Simulation summary

| compound | space group | case | theory | remark | E_f [eV atom⁻¹] |
|---|---|---|---|---|---|
| KNaTlPO4 | I-4, No. 82 | - | WC | - | -1.99 |
| MgLaLuO4 | Aem2, No. 39 | - | SevenNet-l3i5+D3(BJ) (machine-learned potential) | - | -3.28 |
| SrBi2HfO6 | R3 | - | DFT-HSE06 | - | -2.26 |
| MgHfNi4 | F-43m, No. 216 | - | revTPSS | - | -0.39 |
| Pb3TaTi2O9 | P-3m1, No. 164 | - | DFT-PBEsol | - | -2.35 |
| Ca3Sc3Si2TaO14 | P321, No. 150 | - | MACE-MPA-0 (machine-learned potential) | - | -3.33 |
| WTiMo2Se8 | Imm2 | - | DFT (LDA) | doubtful: it includes the strain energy of another functional's geometry | -0.72 |
| Hf3ScAs2 | P-4m2, No. 115 | - | DFT-PBEsol | - | -0.78 |
| FeCo3Si2 | C2/m, No. 12 | C2/m atomic arrangement with 41% mixed pairs | PET-OMat-S (machine-learned potential) | - | -0.36 |
| Au6NiBi | P4/mmm | - | AM05 | doubtful: it includes the strain energy of another functional's geometry | 0.08 |
| Mg2SnTe4 | I-42m, No. 121 | - | PET-MAD-S 1.6+D3(BJ) (machine-learned potential) | - | -0.65 |
| Ta5W4 | I4/mmm, No. 139 | - | OFR2 | doubtful: it includes the strain energy of another functional's geometry | -0.08 |